Calculated properties

| compound | space group | method | remark | highest zone-center phonon frequency [cm⁻¹] |
|---|---|---|---|---|
| TaRuN | P4/nmm | PET-OMat-S (machine-learned potential) | without LO-TO splitting | 578 |
| Cd3S2Se | P3m1 | PET-MAD-S 1.6+D3(BJ) (machine-learned potential) | without LO-TO splitting | 296 |